Within DFT-PBEsol, the (11-20) surface of Mg2NiSi (P63/mmc) (6.1 Å film) is found to have a workfunction of 4.03 eV. Within DFT-r2SCAN, a neutral O vacancy defect (site 4 of 4) in B1 H1 O4 Zn2 (P2$_{1}$) (32-atom host supercell, chemical potentials taken from the elemental phases) is found to have a formation enthalpy of 5.33 eV.